Simulation summary

compound  space group  theory  volume [Å³/atom]
orthorhombic CsKLiI$_3$  Cmcm, orthorhombic  r2SCAN+rVV10  42
K5Hg3F12  P-62m  DFT (r2SCAN)  18
Rb4Ac3NpTe8  R-3m  r2SCAN+rVV10  42
orthorhombic Mo$_3$Rh$_5$  Cmmm, orthorhombic  DFT (r2SCAN)  14
cubic CuNi$_5$Te$_8$  F$\bar{4}$3m, cubic  DFT (r2SCAN)  22
Ba2Au3  R-3m  DFT (r2SCAN)  32
monoclinic AgAuBr$_2$  C2/m, monoclinic  r2SCAN+rVV10  27
orthorhombic ScIrIn$_2$  Cmcm, orthorhombic  DFT (r2SCAN)  20